First-principles data

Within r2SCAN+rVV10, CaInN (space group P4/nmm) (at the lattice parameters of SrInN) is found to have a D(E) averaged from about 0.2 eV below to about 0.2 eV above E_F of 0.136 states/eV per atom.

Within WC, Ag2LaCu (space group F-43m) is found to have a D(E) averaged from about 0.2 eV below to about 0.2 eV above E_F of 0.611 states/eV per atom and an average Fermi velocity of 4.645 10⁵ m/s.

Within DFT-HSE06, Ta4CN3 (space group Pm) is found to have a D(E) averaged from about 0.2 eV below to about 0.2 eV above E_F of 0.321 states/eV per atom.

Sc3Te (space group Cmcm) (on the lattice of Sc3Se) was studied in DFT-r2SCAN, where its D(E) averaged from about 0.2 eV below to about 0.2 eV above E_F equals 0.972 states/eV per atom.